Computed values

Within PBEsol on r2SCAN+rVV10 geometries, a shorted capacitor of polar (Pca21) Hf0.5Zr0.5O2 (001) between Ti-ended TiN(111) electrodes (8 cation planes thick, ordered alloy, rock-salt TiN strained to fit the film, single domain, polarization counted from cubic fluorite, with Sn in place of all the outermost cations at its top interface) (remark: not checked against measurements; an interface reacted) is found to have a difference between the polarities in the two interfaces' mean electron barrier (polarized up minus down) of -0.21 eV and an energy difference between the polarities (polarized up minus down) of -1.02 J/m².
Within PBEsol on r2SCAN+rVV10 geometries, a shorted capacitor of wurtzite Al0.67Sc0.33N (0001) between Mo(110) electrodes (8 cation planes thick, ordered alloy with zigzag chains of the rarer cation, bcc Mo strained to fit the film, abrupt single-domain model, with 1/3 N removed for each outermost cation at its top interface) (remark: not checked against measurements) is found to have a difference between the polarities in the two interfaces' mean electron barrier (polarized up minus down) of -0.09 eV and an energy difference between the polarities (polarized up minus down) of 0.38 J/m².
a shorted capacitor of wurtzite Al0.67Sc0.33N (0001) between Ti-ended TiN(111) electrodes (8 cation planes thick, ordered alloy with zigzag chains of the rarer cation, rock-salt TiN strained to fit the film, single domain, with 1/3 F added for each outermost cation at its top interface) was studied in PBEsol on r2SCAN+rVV10 geometries (remark: not checked against measurements; the electrode is strained by up to 5.6%; an interface reacted; a band edge is near the Fermi level in r2SCAN+rVV10, so carriers may spill into the film), where its difference between the polarities in the two interfaces' mean electron barrier (polarized up minus down) equals -0.09 eV.
Within RPBE on r2SCAN+rVV10 geometries, a short-circuited Mo(110)/ZrO2(001)/Mo(110) capacitor with a polar Pca2_1 film (8 cation planes thick, bcc Mo strained to fit the film, abrupt single-domain model, polarization counted from cubic fluorite, with 1/2 N added for each outermost cation at its top interface) (remark: not checked against measurements) is found to have a difference between the polarities in the two interfaces' mean electron barrier (polarized up minus down) of -0.33 eV and an energy difference between the polarities (polarized up minus down) of 0.09 J/m².